Computed values

Crystal  Space group  Case  Functional  Remark  Lowest plasmon energy for the electric field along the most conductive direction or averaged over directions [eV]
TaNbS6  Pm  wavelength: 633, thickness: 10  r2SCAN, for the best-conducting or the mean polarisation  -  2.20
CsPbSn4  P6/mmm  -  r2SCAN+rVV10, for the best-conducting or the mean polarisation  -  10.38
Li2Hg3PbBi4  P4/mmm  -  r2SCAN+rVV10, for the best-conducting or the mean polarisation  -  5.33
Li2PdGe  F-43m  wavelength: 633, thickness: 10  PBEsol, for the best-conducting or the mean polarisation  -  2.78
Pd2Te4Se3  R3  -  r2SCAN+rVV10, for the best-conducting or the mean polarisation  above a zero of ε1 at 5.95 eV that is too damped to count  19.60
TiPd2  Immm  -  r2SCAN, for the best-conducting or the mean polarisation  above a zero of ε1 at 1.32 eV that is too damped to count  10.13
ScMoC2  Pmmn  wavelength: 633, thickness: 10  r2SCAN, for the best-conducting or the mean polarisation  above a zero of ε1 at 0.86 eV that is too damped to count  16.60
Ni4P5S3  R3  wavelength: 633, thickness: 200  r2SCAN, for the best-conducting or the mean polarisation  above a zero of ε1 at 0.81 eV that is too damped to count  22.38
Mg4Hg2In2Te  I4/mmm  -  r2SCAN, for the best-conducting or the mean polarisation  -  12.30
SrCu2In  R-3m  -  r2SCAN, for the best-conducting or the mean polarisation  above a zero of ε1 at 3.13 eV that is too damped to count  10.79
ZrOsBe  Pnma  wavelength: 450, thickness: 10  PBEsol, for the best-conducting or the mean polarisation  -  20.37
SrPd2Si2  P4/nmm  wavelength: 633, thickness: 10  PBEsol, for the best-conducting or the mean polarisation  above a zero of ε1 at 3.61 eV that is too damped to count  14.70
Pd5AlI2  I4/mmm  -  r2SCAN, for the best-conducting or the mean polarisation  -  15.22
MgZr2Te  Fm-3m  -  r2SCAN+rVV10, for the best-conducting or the mean polarisation  -  17.26
δ-Pd2Al3  -  -  r2SCAN, for the best-conducting or the mean polarisation  above a zero of ε1 at 1.71 eV that is too damped to count  16.89
Hf3Rh5  Pbam  -  r2SCAN, for the best-conducting or the mean polarisation  above a zero of ε1 at 0.85 eV that is too damped to count  12.17
Li2In3  P4/mmm  wavelength: 532, thickness: 10  PBEsol, for the best-conducting or the mean polarisation  -  11.13
CaGa3  Pm-3m  -  r2SCAN, for the best-conducting or the mean polarisation  -  13.43
NaW2O6  Fm-3m  -  r2SCAN, for the best-conducting or the mean polarisation  -  2.04
NaBa2Au3  P-3m1  -  r2SCAN, for the best-conducting or the mean polarisation  -  6.62
CdTaS2  P63/mmc  wavelength: 633, thickness: 200  PBEsol, for the best-conducting or the mean polarisation  -  1.54
PdTeI  P42/mmc  -  r2SCAN+rVV10, for the best-conducting or the mean polarisation  -  3.64
CaGa4  I4/mmm  -  r2SCAN, for the best-conducting or the mean polarisation  -  13.42
LiInSb  F-43m  -  r2SCAN, for the best-conducting or the mean polarisation  above a zero of ε1 at 0.99 eV that is too damped to count  12.38
LiMg  Fd-3m  -  r2SCAN, for the best-conducting or the mean polarisation  -  9.79
LiZr2N2Br2  R-3m  -  r2SCAN, for the best-conducting or the mean polarisation  -  1.82
Lu2Hf2TaAg3  P4/mmm  wavelength: 633, thickness: 10  r2SCAN, for the best-conducting or the mean polarisation  -  12.88
Mg2AuGa  Fm-3m  -  r2SCAN, for the best-conducting or the mean polarisation  -  12.34
ZnC5  P-3m1  -  r2SCAN+rVV10, for the best-conducting or the mean polarisation  -  7.63
MgIrCuSn  F-43m  wavelength: 740, thickness: 10  r2SCAN+rVV10, for the best-conducting or the mean polarisation  -  17.86
TaNbS4  P-3m1  -  r2SCAN+rVV10, for the best-conducting or the mean polarisation  -  21.60
Th3Ru  C2/m  -  r2SCAN, for the best-conducting or the mean polarisation  -  12.97